formula & system & method & remark & result \\
\hline
hydroxylated (101) face of α-cristobalite (SiO2) bearing 4.9 Q³ silanols per nm² & etch step (*CH2)(*O)2SiF + HF(g) + H2O(g) → (*CH2)(*O)SiF2 + *OH + H2O(g) (HF breaking the Si-O back bond, with H2O as the proton's relay; CH2 in place of one of the site's O neighbours), cell area 1.63 nm² & HSE06-D3(BJ)//r2SCAN+rVV10 & r2SCAN+rVV10 missed its lab check on barriers & activation barrier relative to the adsorbed reactants 1.54 eV; saddle-point energy relative to the separated-reactant asymptote 0.29 eV; E(TS) − E(adsorbed products) 0.50 eV \\
Si(111), with one F on each top Si atom & etch step (*Si)SiF3 + HCl(g) → *SiH + SiClF3(g) (HCl breaking the last Si-Si back bond; once the site has reacted with 2 F2), 1.15 nm² cell & RPBE//r2SCAN+rVV10 & r2SCAN+rVV10 missed its lab check on barriers; a lower path may exist; an adsorbed atom starts beneath the surface; other bonds change too & activation barrier relative to the adsorbed reactants 1.83 eV; saddle-point energy relative to the separated-reactant asymptote 2.13 eV; maximum energy increase from any state to any later state along the reaction path, counting desorption 2.13 eV \\